DFT results

HSE06 ΔSCF predicts that a Si atom (bonded to 4 O at 1.58 to 1.62 Å; 3.8 Å from the defect's centre; 3.3 Å into the amorphous SiO2 from the other interface) at interstitial C (charge +2; 3.9 Å into the amorphous SiO2 from the interface) in a stack of SiO2/4H-SiC(11-20) (remark: atoms' shifts narrowly missed their lab check; one small model of the interface; includes a wider rearrangement of the stack; not converged with the cell's size; the frozen core made Si's shifts 12% too large in test molecules) has a defect-induced shift in the Si 2p binding energy of the same atom of 0.18 eV.

PBEsol ΔSCF on HSE06 geometries gives a Si atom (bonded to 3 O at 1.63 to 1.65 Å and 1 Si at 2.36 Å; 1.5 Å from the defect's centre; 4.3 Å into the amorphous SiO2 from the interface at the N face (000-1) of GaN) at an O vacancy (charge 0; 4.1 Å into the amorphous SiO2 from the interface at the N face (000-1) of GaN) in a stack of GaN capped with SiO2 on its polar surfaces (remark: atoms' shifts narrowly missed their lab check; one small model of the interface; the frozen core made Si's shifts 12% too large in test molecules) a defect-induced shift in the Si 2p binding energy of the same atom of -0.66 eV, a Si 2p binding-energy shift excluding final-state screening, vs. the same atom with no defect of -0.29 eV and a ΔEB^final(Si 2p), screening term only, vs. the same atom without the defect of -0.37 eV.

HSE06 ΔSCF gives a Si atom (bonded to 1 H at 1.56 Å and 3 Si at 2.30 to 2.37 Å; bonded to the added H; 2.7 Å into the Si from the interface) at interstitial H (charge +1; 2.2 Å into the Si from the interface) in a stack of Si(001)–Si3N4 interface (remark: atoms' shifts narrowly missed their lab check; one small model of the interface; the frozen core made Si's shifts 12% too large in test molecules) a defect-induced shift in the Si 2p binding energy of the same atom of 1.05 eV.

r2SCAN ΔSCF gives the Zn_{Ga}–Si_{Ga} center in gallium monophosphide (charge 0, atom: Si with 4 P at 2.26 to 2.29 Å, part of the defect) (remark: such values missed their lab check; one k-point can split like atoms by about 0.3 eV; the frozen core may make Si's shifts 10 to 20% too large) a Si 2p binding energy minus that of silicon substituting for gallium in charge state +1 of -0.35 eV, a Si 2p initial-state CLS vs. Si_Ga (q = +1) of -0.35 eV and a final-state contribution to the Si 2p core-level shift relative to Si on the Ga site in charge state +1 of 0.00 eV.

r2SCAN ΔSCF gives Al on Zr's site next to Si on Zr's site in monoclinic ZrO2 (P21/c) (charge -1, atom: Si with 4 O at 1.65 to 1.67 Å, part of the defect) (remark: such values missed their lab check; the frozen core may make Si's shifts 10 to 20% too large) a Si 2p binding energy minus that of silicon substituting for zirconium in charge state 0 of -0.64 eV, a Si 2p initial-state CLS vs. Si_Zr (q = 0) of -0.71 eV and a final-state contribution to the Si 2p core-level shift relative to Si on the Zr site in charge state 0 of 0.07 eV.

r2SCAN ΔSCF on HSE06 geometries predicts that a Si atom (bonded to 3 Si at 2.35 to 2.42 Å; 3.5 Å from the defect's centre; 6.8 Å into the Si from the other interface) at a Si vacancy (charge -2; 8.6 Å into the Si from the interface) in a stack of Si(110)–SiO2 interface (remark: atoms' shifts narrowly missed their lab check; one small model of the interface; the frozen core made Si's shifts 12% too large in test molecules) has a ΔEB(Si 2p) referenced to the mean EB inside the Si without the defect of -1.06 eV.

r2SCAN ΔSCF on HSE06 geometries gives a Si atom (bonded to 3 O at 1.62 to 1.66 Å and 1 Si at 2.49 Å; 1.5 Å from the defect's centre; 0.5 Å into the amorphous SiO2 from the SiO2/Hf0.5Zr0.5O2 interface nearest the channel's lower face) at an O vacancy (charge 0; 1.7 Å into the amorphous SiO2 from the SiO2/Hf0.5Zr0.5O2 interface nearest the channel's lower face) in a stack of (001) silicon with Hf0.5Zr0.5O2 over an interlayer of SiO2 (remark: atoms' shifts narrowly missed their lab check; one small model of the interface; a final state kept from drawing electrons into an empty level; the frozen core made Si's shifts 12% too large in test molecules; includes this model's interface dipole) a ΔEB(Si 2p) referenced to the mean EB inside the Si without the defect of 3.05 eV.

r2SCAN ΔSCF on HSE06 geometries predicts that a Si atom (bonded to 3 O at 1.65 to 1.66 Å and 1 Si at 2.42 Å; 1.4 Å from the defect's centre; 5.2 Å into the amorphous SiO2 from the interface) at an O vacancy (charge 0; 6.2 Å into the amorphous SiO2 from the interface) in a stack of monoclinic HfO2(001) film on an amorphous SiO2 substrate (remark: atoms' shifts narrowly missed their lab check; one small model of the interface; the frozen core made Si's shifts 12% too large in test molecules) has a defect-induced shift in the Si 2p binding energy of the same atom of -0.72 eV.

r2SCAN ΔSCF on HSE06 geometries predicts that a Si atom (bonded to 1 H at 1.49 Å, 1 O at 1.68 Å, 1 Si at 2.34 Å and 1 Ge at 2.42 Å; bonded to the added H; 0.3 Å into the Si0.75Ge0.25 from the Si0.75Ge0.25/SiO2 interface at the channel's upper face) at an O vacancy with added H and OH (charge 0; 0.2 Å into the amorphous SiO2 from the Si0.75Ge0.25/SiO2 interface at the channel's upper face) in a stack of HfO2/SiO2 bilayer on (001)-oriented Si0.75Ge0.25 epitaxially strained to the Si lattice (remark: atoms' shifts narrowly missed their lab check; one small model of the interface; the alloy is an ordered stand-in; the frozen core made Si's shifts 12% too large in test molecules) has a ΔBE(Si 2p) vs. the interior average of defect-free Si0.75Ge0.25 of 1.26 eV.

HSE06 ΔSCF gives a Si atom (bonded to 1 P at 2.33 Å and 3 Si at 2.35 to 2.37 Å; bonded to the added P; 1.8 Å into the Si from the Si/SiO2 interface at the channel's lower face) at a Si dangling bond (backed by two Si and one O) with P in place of the Si (charge 0; 0.3 Å into the Si from the Si/SiO2 interface at the channel's lower face) in a stack of La-doped HfO2/SiO2 on Si(001) (remark: atoms' shifts narrowly missed their lab check; one small model of the interface; the frozen core made Si's shifts 12% too large in test molecules) a ΔEB(Si 2p) referenced to the mean EB inside the Si without the defect of 0.03 eV.

PBEsol ΔSCF on HSE06 geometries gives a Si atom (bonded to 4 Si at 2.35 to 2.36 Å; 5.8 Å from the defect's centre; 7.2 Å into the Si from the interface) at interstitial H (charge -1; 7.4 Å into the Si from the interface) in a stack of Al2O3 on Si(001) (remark: atoms' shifts narrowly missed their lab check; one small model of the interface; the frozen core made Si's shifts 12% too large in test molecules) a defect-induced shift in the Si 2p binding energy of the same atom of -0.22 eV, a Si 2p binding-energy shift excluding final-state screening, vs. the same atom with no defect of -0.22 eV and a ΔEB^final(Si 2p), screening term only, vs. the same atom without the defect of 0.00 eV.

PBEsol ΔSCF on HSE06 geometries predicts that a Si atom (bonded to 1 O at 1.62 Å and 3 N at 1.73 to 1.79 Å; bonded to the added O; 3.1 Å into the amorphous Si3N4 from the interface) at interstitial O (charge 0; 2.9 Å into the amorphous Si3N4 from the interface) in a stack of SiO2/Si3N4 interface (remark: atoms' shifts narrowly missed their lab check; one small model of the interface; atoms move off their sites; the frozen core made Si's shifts 12% too large in test molecules) has a ΔBE(Si 2p) vs. the interior mean of defect-free amorphous Si3N4 of 0.62 eV, an initial-state Si 2p CLS vs. the mean line of the defect-free a-Si3N4 interior of 0.46 eV and a core-hole screening part of the silicon 2p XPS peak shift from the mean position inside the defect-free amorphous Si3N4 layer of 0.16 eV.